{"compound": "AuSnAs", "space_group": "C2", "method": "r²SCAN+rVV10", "bulk modulus [GPa]": 62}
{"compound": "K3Ce2PaSe6", "space_group": "C2/m", "method": "r²SCAN+rVV10", "computed band gap [eV]": 0.00}
{"compound": "Ag3Ga6Al", "space_group": "P-3m1", "method": "r²SCAN", "unscreened plasma energy of free electrons [eV]": 7.40, "least unscreened plasma energy over polarisations [eV]": 5.29, "lowest plasmon [eV]": 12.44, "plasmonic quality −ε1/ε2 at 633 nm": 1.0, "sunlight absorbed by an opaque piece [%]": 18, "daylight through a 10 nm film [%]": 12}
{"compound": "Sc3Au", "space_group": "Pnma", "method": "r²SCAN", "resistivity times mean free path along worst axis [×10⁻¹⁶ Ω m²]": 121}
{"compound": "Ti2Zn2Al7", "space_group": "C2/m", "method": "r²SCAN", "volume [Å³/atom]": 16.2}
{"compound": "Pd5Sn7", "space_group": "C2", "method": "r²SCAN", "formation energy [eV/atom]": -0.38}
{"compound": "Zn3GaRhO6", "space_group": "R3m", "method": "r²SCAN", "shear modulus [GPa]": 56.0, "Young's modulus [GPa]": 152, "Poisson ratio": 0.36, "density [g/cm³]": 6.27, "hydrostatic bulk modulus [GPa]": 184, "universal anisotropy index": 0.31}
{"compound": "Y4ZnS3", "space_group": "I4/mmm", "method": "r²SCAN", "reflectance (450 nm) [%]": 34, "reflectance (550 nm) [%]": 38, "reflectance (633 nm) [%]": 46, "reflectance (650 nm) [%]": 46}
{"compound": "FeHBr4", "space_group": "Cc", "method": "r²SCAN+U+rVV10 shifted to the HSE06 gap", "computed onset above band gap [eV]": 0.06, "onset of direct absorption at 10 per μm [eV]": 2.93, "direct absorption at 589 nm [per μm]": 0.00, "efficiency of an ideal solar cell 0.5 μm thick by direct absorption [%]": 7.8}
{"compound": "Zr5Fe4Ir", "space_group": "P4/mmm", "method": "r²SCAN", "formation energy [eV/atom]": -0.22}
{"compound": "KCrP2Se2S5", "space_group": "C2", "method": "r²SCAN+rVV10", "hole mass (at 7° from [101]) [m_e]": 1.9, "hole mass (at 22° from c) [m_e]": 2.4, "hole mass (along b) [m_e]": 31}
{"compound": "K2USn2S6", "space_group": "C2/m", "method": "r²SCAN+rVV10", "hole mass (along b) [m_e]": 0.85, "hole mass (along a) [m_e]": 0.95, "hole mass (normal to the ab plane) [m_e]": 42}
{"compound": "Mg4Ni2GaAl", "space_group": "P-6m2", "method": "r²SCAN", "formation energy [eV/atom]": -0.24}
{"compound": "ZrPtSn", "space_group": "P6_3mc", "method": "r²SCAN", "nearest neighbours (Pt–Sn) [Å]": 2.72, "nearest neighbours (Zr–Pt) [Å]": 2.78}
{"compound": "CaGd2Cu2Al7", "space_group": "R-3m", "method": "r²SCAN", "electrons per atom (filled shells, Gd 5d)": 2.4, "band centre from the Fermi level (filled shells, Gd 5d) [eV]": -1.87, "electrons per atom (filled shells, Gd 4f)": 7.0, "band centre from the Fermi level (filled shells, Gd 4f) [eV]": -5.04, "electrons per atom (filled shells, Cu 3d)": 9.7, "band centre from the Fermi level (filled shells, Cu 3d) [eV]": -3.59}
{"compound": "Sc2Zn3", "space_group": "Cmcm", "method": "r²SCAN", "plasma frequency [eV]": 3.80, "rms Fermi velocity [×10⁵ m/s]": 4.15, "resistivity times mean free path [×10⁻¹⁶ Ω m²]": 15.4, "lowest plasma frequency [eV]": 1.65, "highest plasma frequency [eV]": 5.32, "resistivity times mean free path along best axis [×10⁻¹⁶ Ω m²]": 8.81}
{"compound": "Y2Pt4ZnSn3", "space_group": "P-4m2", "method": "r²SCAN", "plasma frequency [eV]": 4.35, "rms Fermi velocity [×10⁵ m/s]": 5.72, "resistivity times mean free path [×10⁻¹⁶ Ω m²]": 15.2, "lowest plasma frequency [eV]": 2.99, "highest plasma frequency [eV]": 4.89, "resistivity times mean free path along best axis [×10⁻¹⁶ Ω m²]": 11.9}
{"compound": "Cs3Tl2I2Br5", "space_group": "I4/mmm", "method": "r²SCAN+rVV10", "field gradient Vzz (Tl) [×10²¹ V/m²]": -2.26, "field gradient's asymmetry (Tl)": 0.00, "field gradient Vzz (I) [×10²¹ V/m²]": 28.4, "field gradient's asymmetry (I)": 0.00, "quadrupole coupling size (I) [MHz]": 472, "highest NQR line (I) [MHz]": 142}
{"compound": "Mn2Co3Zn3", "space_group": "Pmmm", "method": "r²SCAN", "permittivity at 633 nm (ε1)": -5.2, "permittivity at 633 nm (ε2)": 22}
{"compound": "CuAuIn2Te4", "space_group": "I-4", "method": "r²SCAN+rVV10", "bulk over shear modulus": 2.87, "longitudinal sound speed [km/s]": 3.38, "transverse sound speed [km/s]": 1.65, "mean sound speed [km/s]": 1.85, "Debye temperature [K]": 175, "minimum lattice thermal conductivity [W/(m K)]": 0.37}
{"compound": "Sr4PdGa3", "space_group": "Pmm2", "method": "r²SCAN", "electrons per atom (filled shells, Pd 4d)": 9.5, "band centre from the Fermi level (filled shells, Pd 4d) [eV]": -3.05, "electrons per atom (filled shells, Ga 4s)": 1.4, "band centre from the Fermi level (filled shells, Ga 4s) [eV]": -5.96, "electrons per atom (filled shells, Ga 4p)": 2.9, "band centre from the Fermi level (filled shells, Ga 4p) [eV]": -1.50}
{"compound": "Y4GaSn3", "space_group": "Pmm2", "method": "r²SCAN", "plasma frequency [eV]": 3.28, "rms Fermi velocity [×10⁵ m/s]": 4.44, "resistivity times mean free path [×10⁻¹⁶ Ω m²]": 21.1, "lowest plasma frequency [eV]": 2.00, "highest plasma frequency [eV]": 4.76, "resistivity times mean free path along best axis [×10⁻¹⁶ Ω m²]": 9.87}
{"compound": "Ag4Sn3Te8", "space_group": "R-3m", "method": "r²SCAN+rVV10", "unscreened plasma energy of free electrons [eV]": 2.25, "least unscreened plasma energy over polarisations [eV]": 1.97, "lowest plasmon [eV]": 14.20, "sunlight absorbed by an opaque piece [%]": 63, "daylight through a 10 nm film [%]": 46, "width of hyperbolic range [eV]": 0.00}
{"compound": "CsAgSnBr6", "space_group": "P312", "method": "r²SCAN+rVV10", "mean electron effective mass [m_e]": 1.50}